aqueous [Cd(C2H7O7P2)(H2O)4]⁺, octahedral, singlet, ligand bound by 1 alcohol OH and 1 phosphoryl O, protonated at coordinated alcohol O and phosphoryl O ×3; ligand, in any protonation state: 1-hydroxyethane-1,1-diphosphonate by ωB97M-V/SMD//B3LYP-D4 with no outer waters → partial charge on Cd from IAO population analysis 1.60 e, q_IAO(1-hydroxyethane-1,1-diphosphonate) -0.76 e, ⟨q_IAO⟩ of the H₂O ligands 0.04 e, maximum hydrogen IAO charge 0.448 e
[Cd(H3SiO4)(OH)(H2O)4](aq), distorted octahedral, singlet, ligand bound by 1 O, protonated at O ×3; ligand, in any protonation state: silicate by ωB97M-V/SMD//B3LYP-D4 with no outer waters → partial charge on Cd from IAO population analysis 1.57 e, q_IAO(H3SiO4 ligand) -0.92 e, ⟨q_IAO⟩ of the H₂O ligands 0.02 e, OH ligand charge (IAO) -0.73 e, maximum hydrogen IAO charge 0.431 e